Simulation summary

diamond (C), substitutional Ir, in its lowest form at each charge by DD-r2SCAN -> lowest diagonal component of the elastic dipole tensor in its principal axes, for charge state -1 and a Fermi level at the valence band edge (positive if it swells the crystal) 36.7 eV, median eigenvalue of Pij for q = -1 and EF = Ev (positive = lattice expansion) 36.7 eV, highest principal component of the elastic dipole tensor, P_max (charge state -1, Fermi level at the valence band maximum, positive for expansion of the host) 52.9 eV
wurtzite AlN, Ni substituting for Al, in its lowest form at each charge by DD-r2SCAN (remark: not checked against measurements) -> lowest diagonal component of the elastic dipole tensor in its principal axes, for charge state -1 and a Fermi level at the valence band edge (positive if it swells the crystal) -1.5 eV, median eigenvalue of Pij for q = -1 and EF = Ev (positive = lattice expansion) 8.9 eV, highest principal component of the elastic dipole tensor, P_max (charge state -1, Fermi level at the valence band maximum, positive for expansion of the host) 10.7 eV
theta-Al₂O₃, Mg interstitial defect, in the lowest form on its migration path by DFT (r2SCAN) (remark: a rival form or path lies close; not checked against measurements) -> lowest diagonal component of the elastic dipole tensor in its principal axes, for charge state +2 and a Fermi level at the valence band edge (positive if it swells the crystal) 5.3 eV, median eigenvalue of Pij for q = +2 and EF = Ev (positive = lattice expansion) 15.1 eV, highest principal component of the elastic dipole tensor, P_max (charge state +2, Fermi level at the valence band maximum, positive for expansion of the host) 23.2 eV
bcc Mo, substitutional vanadium complexed with a single vacancy, in the lowest form on its migration path by DFT (PBEsol) (remark: a rival form or path lies close; this method missed its lab check) -> algebraically smallest eigenvalue of Pij, the elastic dipole tensor (positive if the crystal expands) -14.4 eV, P2, elastic dipole tensor eigenvalue with P1 ≤ P2 ≤ P3 (positive for expansion) -14.3 eV, maximum eigenvalue of the elastic dipole tensor Pij (positive = expansive) -14.0 eV
alpha-quartz SiO2 (P3221), Be on Si's site, in its lowest form at each charge by hybrid DFT (HSE06) (remark: the spin is unsure; depends on the cell's size; not checked against measurements) -> minimum principal component of the elastic dipole tensor for q = 0 (positive = expansive) -8.9 eV, intermediate principal elastic dipole component, charge 0 (sign convention: positive = expansive) 4.0 eV, largest principal value of the elastic dipole tensor in charge state 0 (positive for lattice expansion) 9.2 eV
4H-SiC (P6₃mc), Fe interstitial defect, in the lowest form on its migration path by DFT (r2SCAN) (remark: a rival form or path lies close; the supercell may bias an open shell's anisotropy; not checked against measurements) -> lowest diagonal component of the elastic dipole tensor in its principal axes, for charge state +2 and a Fermi level at the valence band edge (positive if it swells the crystal) -1.1 eV, median eigenvalue of Pij for q = +2 and EF = Ev (positive = lattice expansion) 12.3 eV, highest principal component of the elastic dipole tensor, P_max (charge state +2, Fermi level at the valence band maximum, positive for expansion of the host) 12.3 eV
monoclinic HfO₂ (P2₁/c), N substituting for O complexed with a Li interstitial defect, in its lowest form at each charge by hybrid DFT (HSE06) (remark: the pair may not be bound; the supercell may bias an open shell's anisotropy; not checked against measurements) -> lowest diagonal component of the elastic dipole tensor in its principal axes, for charge state +3 and a Fermi level at the valence band edge (positive if it swells the crystal) 3.9 eV, median eigenvalue of Pij for q = +3 and EF = Ev (positive = lattice expansion) 10.3 eV, highest principal component of the elastic dipole tensor, P_max (charge state +3, Fermi level at the valence band maximum, positive for expansion of the host) 12.9 eV
beta-Si3N4 (P63/m), Ge on Si's site next to a vacancy of Si, in its lowest form at each charge by DD-r2SCAN (remark: not checked against measurements) -> lowest diagonal component of the elastic dipole tensor in its principal axes, for charge state -2 and a Fermi level at the valence band edge (positive if it swells the crystal) -5.9 eV, median eigenvalue of Pij for q = -2 and EF = Ev (positive = lattice expansion) 7.0 eV, highest principal component of the elastic dipole tensor, P_max (charge state -2, Fermi level at the valence band maximum, positive for expansion of the host) 11.1 eV
c-Si, substitutional C complexed with substitutional N, in its lowest form at each charge by DFT (r2SCAN) -> lowest diagonal component of the elastic dipole tensor in its principal axes, for charge state -1 and a Fermi level at the valence band edge (positive if it swells the crystal) -32.4 eV, median eigenvalue of Pij for q = -1 and EF = Ev (positive = lattice expansion) -32.4 eV, highest principal component of the elastic dipole tensor, P_max (charge state -1, Fermi level at the valence band maximum, positive for expansion of the host) -3.6 eV
Au (Fm-3m), Mn–vacancy pair, in the lowest form on its migration path by RPBE (remark: a rival form or path lies close; the same calculation in PBEsol missed its lab check) -> algebraically smallest eigenvalue of Pij, the elastic dipole tensor (positive if the crystal expands) -7.6 eV, P2, elastic dipole tensor eigenvalue with P1 ≤ P2 ≤ P3 (positive for expansion) -7.4 eV, maximum eigenvalue of the elastic dipole tensor Pij (positive = expansive) -7.4 eV
ZrHfO₄ (Pc), Ti substituting for Hf, an ordered alloy, in its lowest form at each charge by DD-r2SCAN (remark: not checked against measurements) -> minimum principal component of the elastic dipole tensor for q = 0 (positive = expansive) -7.9 eV, intermediate principal elastic dipole component, charge 0 (sign convention: positive = expansive) -5.9 eV, largest principal value of the elastic dipole tensor in charge state 0 (positive for lattice expansion) -3.3 eV
wurtzite GaN (P6₃mc), native Ga interstitial, in its lowest form at each charge by hybrid DFT (HSE06) (remark: not checked against measurements) -> lowest diagonal component of the elastic dipole tensor in its principal axes, for charge state +1 and a Fermi level at the valence band edge (positive if it swells the crystal) 13.9 eV, median eigenvalue of Pij for q = +1 and EF = Ev (positive = lattice expansion) 21.5 eV, highest principal component of the elastic dipole tensor, P_max (charge state +1, Fermi level at the valence band maximum, positive for expansion of the host) 37.4 eV
ZnGaInO₄ (P2/m), Ag substituting for Ga, with its cations ordered, in its lowest form at each charge by DD-r2SCAN (remark: the supercell may bias an open shell's anisotropy; not checked against measurements) -> lowest diagonal component of the elastic dipole tensor in its principal axes, for charge state -1 and a Fermi level at the valence band edge (positive if it swells the crystal) 5.9 eV, median eigenvalue of Pij for q = -1 and EF = Ev (positive = lattice expansion) 11.8 eV, highest principal component of the elastic dipole tensor, P_max (charge state -1, Fermi level at the valence band maximum, positive for expansion of the host) 16.0 eV
wurtzite ZnO (P63mc), Ni on Zn's site, in its lowest form at each charge by DD-r2SCAN (remark: not checked against measurements) -> lowest diagonal component of the elastic dipole tensor in its principal axes, for charge state +1 and a Fermi level at the valence band edge (positive if it swells the crystal) -0.3 eV, median eigenvalue of Pij for q = +1 and EF = Ev (positive = lattice expansion) 0.7 eV, highest principal component of the elastic dipole tensor, P_max (charge state +1, Fermi level at the valence band maximum, positive for expansion of the host) 0.7 eV
MgO (Fm-3m), N substituting for O complexed with a H interstitial defect, in its lowest form at each charge by DD-r2SCAN (remark: not checked against measurements) -> minimum principal component of the elastic dipole tensor for q = 0 (positive = expansive) 2.3 eV, intermediate principal elastic dipole component, charge 0 (sign convention: positive = expansive) 7.7 eV, largest principal value of the elastic dipole tensor in charge state 0 (positive for lattice expansion) 7.7 eV
Al (Fm-3m), Ge–vacancy pair, in the lowest form on its migration path by DFT (r2SCAN) (remark: the same calculation in PBEsol missed its lab check) -> algebraically smallest eigenvalue of Pij, the elastic dipole tensor (positive if the crystal expands) -1.8 eV, P2, elastic dipole tensor eigenvalue with P1 ≤ P2 ≤ P3 (positive for expansion) -1.6 eV, maximum eigenvalue of the elastic dipole tensor Pij (positive = expansive) -1.2 eV
rutile GeO₂ (P4₂/mnm), vacant O site, in its lowest form at each charge by hybrid DFT (HSE06) (remark: not checked against measurements) -> minimum principal component of the elastic dipole tensor for q = 0 (positive = expansive) -5.4 eV, intermediate principal elastic dipole component, charge 0 (sign convention: positive = expansive) 4.8 eV, largest principal value of the elastic dipole tensor in charge state 0 (positive for lattice expansion) 5.0 eV
monoclinic ZrO2 (P21/c), Cl on O's site next to a vacancy of O, in its lowest form at each charge by DFT (r2SCAN) (remark: the supercell may bias an open shell's anisotropy; not checked against measurements) -> lowest diagonal component of the elastic dipole tensor in its principal axes, for charge state +2 and a Fermi level at the valence band edge (positive if it swells the crystal) -0.9 eV, median eigenvalue of Pij for q = +2 and EF = Ev (positive = lattice expansion) 4.6 eV, highest principal component of the elastic dipole tensor, P_max (charge state +2, Fermi level at the valence band maximum, positive for expansion of the host) 14.6 eV
bixbyite In2O3 (Ia-3), interstitial Fe, in the lowest form on its migration path by hybrid DFT (HSE06) (remark: the supercell may bias an open shell's anisotropy; not checked against measurements) -> lowest diagonal component of the elastic dipole tensor in its principal axes, for charge state +3 and a Fermi level at the valence band edge (positive if it swells the crystal) 9.7 eV, median eigenvalue of Pij for q = +3 and EF = Ev (positive = lattice expansion) 9.7 eV, highest principal component of the elastic dipole tensor, P_max (charge state +3, Fermi level at the valence band maximum, positive for expansion of the host) 17.2 eV
fcc Ag, Si–vacancy pair, in the lowest form on its migration path by RPBE (remark: a rival form or path lies close; the same calculation in PBEsol missed its lab check) -> algebraically smallest eigenvalue of Pij, the elastic dipole tensor (positive if the crystal expands) -4.7 eV, P2, elastic dipole tensor eigenvalue with P1 ≤ P2 ≤ P3 (positive for expansion) -3.7 eV, maximum eigenvalue of the elastic dipole tensor Pij (positive = expansive) -3.5 eV
cubic TiC, F interstitial defect, in the lowest form on its migration path by DFT (PBEsol) (remark: a rival form or path lies close; not checked against measurements) -> algebraically smallest eigenvalue of Pij, the elastic dipole tensor (positive if the crystal expands) 11.3 eV, P2, elastic dipole tensor eigenvalue with P1 ≤ P2 ≤ P3 (positive for expansion) 11.3 eV, maximum eigenvalue of the elastic dipole tensor Pij (positive = expansive) 29.0 eV
zincblende SiGe, vacant Si site, an ordered alloy, in its lowest form at each charge by DFT (r2SCAN) (remark: the spin is unsure; not checked against measurements) -> minimum principal component of the elastic dipole tensor for q = 0 (positive = expansive) -13.4 eV, intermediate principal elastic dipole component, charge 0 (sign convention: positive = expansive) -13.4 eV, largest principal value of the elastic dipole tensor in charge state 0 (positive for lattice expansion) 1.9 eV
Si2N2O (Cmc21), B on Si's site next to interstitial H, in its lowest form at each charge by DD-r2SCAN (remark: the supercell may bias an open shell's anisotropy; not checked against measurements) -> lowest diagonal component of the elastic dipole tensor in its principal axes, for charge state +1 and a Fermi level at the valence band edge (positive if it swells the crystal) -15.2 eV, median eigenvalue of Pij for q = +1 and EF = Ev (positive = lattice expansion) -10.1 eV, highest principal component of the elastic dipole tensor, P_max (charge state +1, Fermi level at the valence band maximum, positive for expansion of the host) -8.3 eV
tetragonal rutile SnO₂, Ga substituting for Sn complexed with a H interstitial defect, in its lowest form at each charge by HSEsol (remark: the supercell may bias an open shell's anisotropy; not checked against measurements) -> lowest diagonal component of the elastic dipole tensor in its principal axes, for charge state +1 and a Fermi level at the valence band edge (positive if it swells the crystal) -4.4 eV, median eigenvalue of Pij for q = +1 and EF = Ev (positive = lattice expansion) -2.8 eV, highest principal component of the elastic dipole tensor, P_max (charge state +1, Fermi level at the valence band maximum, positive for expansion of the host) 0.3 eV
MnP-type NiSi (Pnma), O interstitial defect, in the lowest form on its migration path by DFT (r2SCAN) (remark: a rival form or path lies close; not checked against measurements) -> algebraically smallest eigenvalue of Pij, the elastic dipole tensor (positive if the crystal expands) 11.7 eV, P2, elastic dipole tensor eigenvalue with P1 ≤ P2 ≤ P3 (positive for expansion) 14.5 eV, maximum eigenvalue of the elastic dipole tensor Pij (positive = expansive) 15.1 eV